Computed values

DFT-r2SCAN gives the (201) face of okayamalite (B2Ca2O7Si) (terminated by 2 O over O) an E_surf of 0.91 J m-2.

DD-RSH-CAM gives an O vacancy in monoclinic lanthanum tantalate in P21/c (at (0.16, -0.01, 0.14) on a 4e lattice site) (remark: further charges may be stable) a (+2/+1) CTL above the VBM of 4.76 eV, a (+2/+1) CTL below the CBM of 1.42 eV, a (+1/0) CTL above the VBM of 5.01 eV and a (+1/0) CTL below the CBM of 1.17 eV.

DFT-r2SCAN gives a neutral Se vacancy in Nb2Se in C2/m (4i site at (0.42, 0, 0.81), Se-rich conditions) a formation energy before geometry optimization of 3.61 eV and a change in total magnetization of 0.0 μB.

DFT-r2SCAN predicts that Co4Pt(121) surface in I4/m (terminated by Co4Pt over Co4Pt) has a local magnetic moment of the topmost Co atoms of 2.08 μB and a local magnetic moment of the topmost Pt atoms of 0.40 μB.

DFT-r2SCAN gives dilute B incorporated on the Ge sublattice in Cr5Ge3 in I4/mcm (remark: with a chemical potential of -0.03 eV for the replaced atom) a solution energy relative to the elemental solute of 0.40 eV.

DFT-r2SCAN predicts that a neutral Sc vacancy in CsCl-type ScZn (in the scandium-rich limit) has a formation energy before geometry optimization of 2.46 eV and a change in total magnetization of 0.0 μB.

DFT-HSE06 gives Li in an interstitial position in alpha-germanium a (+1/0) CTL above the VBM of 0.77 eV and a (+1/0) CTL below the CBM of 0.00 eV. In experiments on Ge (Fd-3m), the defect level below the conduction band is 0.0093 eV (for Li, donor, interstitial, dilute limit).

DFT-HSE06 predicts that Cl incorporated on the O sublattice in dehydroxylated pyrophyllite (Al2O11Si4) (position 1a, x/a = 0, y/b = 0, z/c = 0) has a (+1/-1) CTL above the VBM of 4.46 eV and a (+1/-1) CTL below the CBM of 1.65 eV.

r2SCAN with HSE06 band edges gives Y vacancy in Y2(CN2)3 in C2/m (remark: further charges may be stable) a number of unpaired electrons per defect of charge -1 of 0.00, a number of unpaired electrons per defect of charge -2 of 1 and a number of unpaired electrons per defect of charge -3 of 0.00.

DFT-HSE06 gives As2HfO8Sr(001) surface in C2/m (terminated by a half layer of Sr over O, from the bulk band edges) an electron affinity χ of 0.32 eV.

r2SCAN+U predicts that rhombohedral lanthanum ferrite(10-14) surface (terminated by O over LaFeO) has a calculated band gap at the surface of 2.62 eV.

DFT-HSE06 predicts that N incorporated on the Se sublattice complexed with N incorporated on the Se sublattice in zincblende zinc selenide (remark: the host may rearrange around N_Se–N_Se(+2)) has an Eb for N_{Se}′ + N_{Se}′ + 4 h⁺ → (N_{Se}–N_{Se})^•• (positive = bound) of 3.17 eV.

DFT-r2SCAN predicts that the (001) surface of YGe in I41/amd (ending in Y over Ge) has an E_surf of 0.97 J m-2.

DFT-r2SCAN predicts that Ba3N2O12Si6(0001) surface in P-3 (terminated by a half layer of Ba over Ba and 3 O) has an occupied surface-state energy relative to the VBM of 0.10 eV and a mean in-plane tensile surface stress of 0.7 N/m.

r2SCAN with HSE06 band edges gives Ru in an interstitial position in B-tantalum pentoxide in C2/c (remark: further charges may be stable) a (+1/0) CTL above the VBM of 4.04 eV and a (+1/0) CTL below the CBM of 0.65 eV.

DFT-HSE06 gives C on N's site next to Si on N's site in β-Si3N4 in P63/m (remark: the host may rearrange around C_N–Si_N(+4); C_N–Si_N(+4) may not be converged) a net magnetic moment of the defect with charge +4 of 0 μB.